DFT results

Calculations on an ordered monolayer of the amine C10H6F17N (R-NH2 → RNH2*, R = 1H,1H,2H,2H-perfluorodecyl) on adsorbate-free Ir(111) surface (2.24 molecules per nm², 1 per cell) with rev-vdW-DF2 (remark: this kind of calculation missed its lab check; such changes were mostly too negative) yield a work function change upon coating of -1.37 eV. With BEEF-vdW on rev-vdW-DF2 geometries, we obtain for an ordered monolayer of the thiol C6H6S (R-SH → RS* + H*, R = phenyl, H* on a surface anion) on bare GaN(10-10) (2.43 molecules per nm², 2 per cell) (remark: this kind of calculation missed its lab check; such changes were mostly too negative) a change in work function after coating, taken as the vacuum-level step with band bending neglected of -0.60 eV. With rev-vdW-DF2, we obtain for an ordered monolayer of the alcohol C10H5F17O (R-OH → RO* + H*, R = 1H,1H,2H,2H-perfluorodecyl, H* on a surface anion) on clean rutile GeO<sub>2</sub> (110) surface (2.8 molecules per nm², 1 per cell) (remark: this kind of calculation missed its lab check; sensitive to the slab's thickness; such changes were mostly too negative) a change in work function after coating, taken as the vacuum-level step with band bending neglected of -0.10 eV. Calculations on an ordered monolayer of the phosphonic acid C11H23O3P (R-PO(OH)2 → RPO3H* + H*, R = undec-10-enyl, H* on a surface anion) on clean rutile TiO<sub>2</sub> (110) surface (2.61 molecules per nm², 1 per cell) with optB88-vdW on rev-vdW-DF2 geometries (remark: this kind of calculation missed its lab check; sensitive to the slab's thickness; such changes were mostly too negative) yield a change in work function after coating, taken as the vacuum-level step with band bending neglected of -1.02 eV. With r2SCAN+rVV10 on rev-vdW-DF2 geometries, we obtain for an ordered monolayer of the phosphonic acid C18H39O3P (R-PO(OH)2 → RPO3H* + H*, R = octadecyl, H* on a surface anion) on bare β-Ga2O3(010) (4.37 molecules per nm², 3 per cell) (remark: this kind of calculation missed its lab check; such changes were mostly too negative; protons moved, so the layer isn't quite the equation's product) a change in work function after coating, taken as the vacuum-level step with band bending neglected of -1.08 eV. With r2SCAN+rVV10 on rev-vdW-DF2 geometries, we obtain for an ordered monolayer of the alkyne C8H6 (R-C≡CH → RCC* + ½ H2, R = phenyl) on adsorbate-free Au(111) surface (3.92 molecules per nm², 2 per cell) (remark: this kind of calculation missed its lab check; such changes were mostly too negative; without the herringbone reconstruction) a work function change upon coating of -1.77 eV. With r2SCAN+rVV10 on rev-vdW-DF2 geometries, we obtain for an ordered monolayer of the alcohol C10H5F17O (R-OH → RO* + ½ H2, R = 1H,1H,2H,2H-perfluorodecyl) on bare Ag(111) (3.47 molecules per nm², 1 per cell) (remark: this kind of calculation missed its lab check; such changes were mostly too negative) a work function change upon coating of 1.34 eV. Calculations on an ordered monolayer of the phosphonic acid C6H2F5O3P (R-PO(OH)2 → RPO3H* + ½ H2, R = pentafluorophenyl) on clean (110) facet of RuAl (3.99 molecules per nm², 2 per cell) with rev-vdW-DF2 (remark: this kind of calculation missed its lab check; r2SCAN+rVV10's magnetism here may be an artefact; such changes were mostly too negative) yield a work function change upon coating of -0.42 eV. Calculations on an ordered monolayer of the alcohol C10H5F17O (R-OH → RO* + H*, R = 1H,1H,2H,2H-perfluorodecyl, H* on a surface anion) on clean (10-10) facet of AlN (2.16 molecules per nm², 1 per cell) with optB88-vdW on rev-vdW-DF2 geometries (remark: this kind of calculation missed its lab check; such changes were mostly too negative) yield a change in work function after coating, taken as the vacuum-level step with band bending neglected of -0.39 eV. Calculations on an ordered monolayer of the carboxylic acid C7H5F9O2 (R-COOH → RCOO* + H*, R = 1H,1H,2H,2H-perfluorohexyl, H* on a surface anion) on clean rutile SnO<sub>2</sub> (110) surface (1.86 molecules per nm², 2 per cell) with optB88-vdW on rev-vdW-DF2 geometries (remark: this kind of calculation missed its lab check; sensitive to the slab's thickness; such changes were mostly too negative) yield a change in work function after coating, taken as the vacuum-level step with band bending neglected of -1.53 eV. With r2SCAN+rVV10 on rev-vdW-DF2 geometries, we obtain for an ordered monolayer of the sulfonic acid C18H38O3S (R-SO3H → RSO3* + H*, R = octadecyl, H* on a surface anion) on pristine (10-10) surface of wurtzite ZnO (3.98 molecules per nm², 2 per cell) (remark: this kind of calculation missed its lab check; such changes were mostly too negative) a change in work function after coating, taken as the vacuum-level step with band bending neglected of -0.03 eV. With rev-vdW-DF2, we obtain for an ordered monolayer of the phosphonic acid C18H39O3P (R-PO(OH)2 → RPO3H* + H*, R = octadecyl, H* on a surface anion) on bare tetragonal SrTiO3(001), SrO-ended (3.3 molecules per nm², 1 per cell) (remark: this kind of calculation missed its lab check; such changes were mostly too negative; protons moved, so the layer isn't quite the equation's product; includes a rearrangement of the surface) a change in work function after coating, taken as the vacuum-level step with band bending neglected of 1.54 eV.